| Formula | Symmetry | Method | Remark | E_form [eV/atom] |
|---|---|---|---|---|
| Ti2Ge | I4/mcm | LDA | doubtful: it includes the strain energy of another functional's geometry | -0.61 |
| CuAgAl2S2Te2 | P1 | vdW-DF-cx | doubtful: it includes the strain energy of another functional's geometry | -0.53 |
| Ba2Bi2LiAgS2Se4 | Amm2 | PBEsol | - | -1.08 |
| Mn4CoNi15 | P4/mmm | PBEsol | - | -0.07 |
| Zr2MoB6 | P6/mmm | r²SCAN+SOC | doubtful: it includes the strain energy of another functional's geometry | -0.79 |
| IrZnGa | P-62m | r²SCAN | - | -0.33 |
| TaW2Mo5 | P4_2/mmc | PBEsol | - | -0.08 |
| Ca3Ga4Si2 | C2/m | r²SCAN | - | -0.57 |
| WRh2 | I4_1/amd | r²SCAN+SOC | doubtful: it includes the strain energy of another functional's geometry | -0.17 |
| ordered SrAl0.5In0.5Bi2 | Pmma | rSCAN | doubtful: it includes the strain energy of another functional's geometry | -0.39 |
| Nb3VCr2Co2 | I4mm | PET-OMat-S (machine-learned potential) | - | -0.01 |
| Ra2Na3AgSi2S8 | P2 | PBEsol | - | -1.21 |
| InAlSe2 | Pmn21 | AM05 | - | -0.51 |
| SrCuBi | P4/nmm | PET-OMat-S (machine-learned potential) | - | -0.45 |
| Pt2CoPdNi12 | Fmm2 | PBEsol | - | 0.00 |
| ZnIn2GeN4 | I-42m | HSE06 | doubtful: it includes the strain energy of another functional's geometry | -0.05 |